Computed values

According to G0W0 from r2SCAN (with r2SCAN's spin-orbit coupling added), BiSeI [Pnma] has a calculated spin-orbit-corrected G0W0 minimum direct gap of 1.62 eV and a calculated G₀W₀+SOC gap difference Eg(direct) − Eg(fundamental) of 0.01 eV.
At the DFT-HSE06 level, AlBiPo [R-3m] shows a calculated energy gap of 0.00 eV.